Calculated properties

a bilayer of BiTeI (Te-Bi-I from the bottom) on BiTeI (I-Bi-Te from the bottom) with its upper layer shifted 1/6 of the cell's long diagonal from AcB BcA stacking (sites lettered from the bottom, anions in capitals, AcB CaB is at 1/3) was studied in r²SCAN+rVV10 (remark: not checked against measurements), where its energy relative to AcB CaB stacking equals 75.76 meV per unit cell, its interlayer spacing between the facing atomic planes equals 3.762 Å and its electrostatic potential step (vacuum above minus below) equals -4.4 mV.
a bilayer of BiTeCl (Te-Bi-Cl from the bottom) on BiTeCl (Cl-Bi-Te from the bottom) midway between AcB CaB and AcB AbC stacking (sites lettered from the bottom, anions in capitals) was studied in LDA (remark: not checked against measurements), where its energy relative to AcB CaB stacking equals 29.79 meV per unit cell and its interlayer spacing between the facing atomic planes equals 3.155 Å.